Eu3B2N4 (Immm) | r2SCAN | net magnetization 2.33 Bohr magnetons per atom
K2LiAlF6 (P-3m1) | r2SCAN | net magnetization 0.00 Bohr magnetons per atom
LuYBi2 (R-3m) | PBE | net magnetization 0.00 Bohr magnetons per atom
LiMnIrSb (F-43m) | r2SCAN | net magnetization 1.00 Bohr magnetons per atom
Tl2Mn3Se4 (P4_2/mcm) | r2SCAN | net magnetization 0.00 Bohr magnetons per atom
TmMg5Tl3 (Amm2) | r2SCAN (remark: 4f moments left out) | net magnetization 0.00 Bohr magnetons per atom
CaYAsTe (P2_1/m) | PBE | net magnetization 0.00 Bohr magnetons per atom
ZnHfTeO6 (P321) | r2SCANh | net magnetization 0.00 Bohr magnetons per atom